Computed values

Crystal  Space group  System  Method  Remark  Result
CZTS (Cu₂ZnSnS₄)  Pmn2₁, orthorhombic  Cl(S) (site 3 of 3), 1 out of 16  EV93  -  computed widest gap near the Fermi level 0.874 eV; computed gap between filled and empty levels 0.117 eV
TiRh₃  P6₃/mmc, hexagonal  Fe(Rh), 1 out of 18  HSE  doubtful: it includes the strain energy of another functional's geometry  substitution energy 0.37 eV
CdGaNO(010)  Pca2₁, orthorhombic  slab thickness = 13.8 Å  HISS  -  electron affinity 3.25 eV
Mg₃CdZn₄O₈  P3m1, trigonal  Vac(O)⁰ (site 6 of 8), 48-atom cell, μi = μi(pure element)  r²SCAN+D3(BJ)  -  formation energy 5.16 eV